DFT results

According to r2SCAN, Sb$_{2}$O$_{3}$ in #137 has a formation energy of -1.35 eV per atom. Measurements on Sb2O3 (phase not stated) find a formation enthalpy of -708.8 kJ/mol (298 K).
At the r²SCAN+U+rVV10 level, FePCl$_{8}$ in #57 shows a formation energy of -0.89 eV per atom.
At the r2SCAN level, AgGaTe2 in P41212 shows a formation energy of -0.28 eV per atom. Experimentally, AgGaTe2 (I-42d) has a formation enthalpy of -0.3633 eV/atom.
At the r2SCAN level, LaOs$_{2}$Si$_{2}$ in #139 shows a formation energy of -0.76 eV per atom.
According to r2SCAN, Mg$_{2}$CoH$_{6}$ in #225 has a formation energy of -0.24 eV per atom.
At the r2SCAN level, N3S4Cl in Cmcm shows a formation energy of 0.36 eV per atom.
According to PBEsol, RbFe$_{2}$As$_{2}$ in #139 has a formation energy of -0.29 eV per atom.
According to r2SCAN, YCoGa$_{4}$ in #51 has a formation energy of -0.46 eV per atom.
According to PBEsol, YPtSi in Pnma has a formation energy of -1.26 eV per atom.
At the r2SCAN level, TlCo$_{4}$S$_{4}$ in #87 shows a formation energy of -0.36 eV per atom.
At the r2SCAN level, Fe$_{2}$(NH$_{3}$)$_{2}$S$_{3}$ in #5 shows a formation energy of -0.42 eV per atom.
At the r2SCAN level, PmCuSi in #109 shows a formation energy of -0.68 eV per atom.
At the r²SCAN+rVV10 level, Mo3O8Cl2 in P1 shows a formation energy of -1.89 eV per atom.
According to r²SCAN+U, Mg$_{4}$Ni$_{2}$PtO$_{8}$ in #12 has a formation energy of -2.11 eV per atom.
At the r²SCAN+U level, Ni$_{3}$Mn$_{5}$O$_{12}$ in #146 shows a formation energy of -1.73 eV per atom.
According to r2SCAN, pseudobrookite CoTi$_{2}$O$_{5}$ has a formation energy of -2.79 eV per atom.
At the r2SCAN level, NaTi2O4 in Fd-3m shows a formation energy of -2.99 eV per atom.
At the r2SCAN level, NaNiSn in P4/nmm shows a formation energy of -0.14 eV per atom.
At the r2SCAN level, Cu2Sb-type MnZnSb shows a formation energy of -0.12 eV per atom.
At the r2SCAN level, NaLi2B2O4F in Ibam shows a formation energy of -2.59 eV per atom.
According to HSE06+D3, PbMg$_{2}$I$_{6}$ in #164 has a formation energy of -1.01 eV per atom.
According to r2SCAN, LiBC$_{4}$N$_{4}$ in #215 has a formation energy of 0.12 eV per atom.
At the r²SCAN+U level, MnCrVO6 in P42nm shows a formation energy of -2.15 eV per atom.
At the optB86b-vdW level, TeOBrCl3 in P1 shows a formation energy of -0.58 eV per atom.